Calculations on AgRhCu3 in P2/m, No. 10 with PBEsol yield a crystallographic density Dx of 10.24 g/cm^3, an average nearest-neighbour interatomic distance of 2.535 Å, an a-axis lattice constant of 4.695 Å, a cell length b of 2.625 Å, a c-axis lattice parameter of 10.72 Å and an angle between the a and c axes of the conventional cell of 99.87 °.
With PBEsol, we obtain for FeGa2Si in P63/mmc, No. 194 a crystallographic density Dx of 6.905 g/cm^3, an average nearest-neighbour interatomic distance of 2.431 Å, an a-axis lattice constant of 3.980 Å, a c-axis lattice parameter of 7.830 Å and an average Ga-site bond length (11 nearest neighbors) of 2.642 Å.
With PBEsol, we obtain for Mo2CuRh in Pmm2 a crystallographic density Dx of 10.76 g/cm^3, an average nearest-neighbour interatomic distance of 2.660 Å, an a-axis lattice constant of 2.676 Å, a cell length b of 4.343 Å, a c-axis lattice parameter of 4.760 Å and an average Cu-site bond length (12 nearest neighbors) of 2.688 Å.
With r²SCAN, we obtain for SrMgBeN2 in I4mm a crystallographic density Dx of 3.384 g/cm^3, an average nearest-neighbour interatomic distance of 1.831 Å, an a-axis lattice constant of 3.608 Å, a c-axis lattice parameter of 11.23 Å and an average Be-site bond length (2 nearest neighbors) of 1.529 Å.